{"formula": "TiTa4NbC6", "sg": "No. 8", "case": "-4.5% uniaxial strain along [010]", "xc": "PBE", "average volume per atom [Å^3/atom]": 10.8}
{"formula": "YCo4Ge6", "sg": "No. 121", "xc": "PBE", "magnetization M [μB per atom]": 0.00}